Within DFT-PBEsol, ordered W0.5Mo0.5O3 in P2_1/c is found to have a relative energy E_rel with Cmm2 (form 1) taken as zero of 45.32 meV/atom.